{"formula": "CaIrPt", "sg": "Imma, No. 74", "xc": "r2SCAN", "ε2^inter(0.5 eV)": 49, "ε2^inter(0.75 eV)": 55, "ε2^inter(1 eV)": 46, "ε2^inter(1.25 eV)": 47, "ε2^inter(1.5 eV)": 46, "ε2^inter(2 eV)": 23}
{"formula": "TlI-type AgCl", "xc": "HSE06", "theoretical band-gap energy [eV]": 1.86, "experimental value": "AgCl (NaCl structure, Fm-3m): band gap = 3.25 eV (indirect, at low temperature)"}